Computed values

Calculations on an H atom (neighbours Zn at 1.89 Å (which has 3 O), In at 2.12 Å (4 O), In at 2.16 Å (4 O), In at 2.17 Å (5 O); nearest O at 2.60 and 2.63 Å) at an O vacancy holding one H (charge 0; as H on metal; the missing O was bonded to 3 In and 1 Zn; nearest metals Zn at 1.8 Å, In at 1.9 Å, In at 2.3 Å, In at 2.3 Å and Ga at 3.5 Å) in amorphous InGaZnO4 with HSE06 on r²SCAN geometries (remark: not checked against measurements; a learned potential made the glass; it may ionize in a larger cell; this form is never the stable one in HSE06) yield a ¹H isotropic hyperfine parameter a of 113 MHz, a principal value of A(¹H) with the smallest magnitude of 104 MHz, a principal ¹H hyperfine coupling constant of intermediate magnitude of 108 MHz and a largest-magnitude eigenvalue of the ¹H hyperfine matrix of 126 MHz.